Within hybrid DFT (HSE06), monoclinic Au₂O₆S (space group Pc) is found to have a calculated minimum direct energy gap of 2.68 eV, a calculated E_g (with SOC) of 2.61 eV and a calculated E_g^dir (with SOC) of 2.65 eV.

Within hybrid DFT (HSE06), La2MgCrO6 (space group P-1) is found to have a calculated minimum direct energy gap of 2.45 eV.

Within r²SCAN+rVV10, Li2LaSbSe4 (space group Imma) is found to have a calculated minimum direct energy gap of 1.99 eV and a calculated E_g (with SOC) of 1.35 eV.

monoclinic GaNa₂NiO₄ (space group P2/m) was studied in hybrid DFT (HSE06), where its calculated minimum direct energy gap equals 2.15 eV.

Within hybrid DFT (HSE06), SrMoF6 (space group P312) is found to have a calculated minimum direct energy gap of 2.29 eV.

triclinic C₁₁H₁₃CuN₅O₄ (space group P1̄) was studied in r²SCAN+rVV10, where its calculated minimum direct energy gap equals 1.59 eV.

monoclinic O₆Pm₂Rb₃Sm (space group C2/m) was studied in DFT (r2SCAN) (remark: 4f levels left out), where its calculated minimum direct energy gap equals 3.98 eV.

SrP3N6H (space group P21/c) was studied in hybrid DFT (HSE06), where its calculated minimum direct energy gap equals 5.88 eV and its calculated E_g (with SOC) equals 5.86 eV.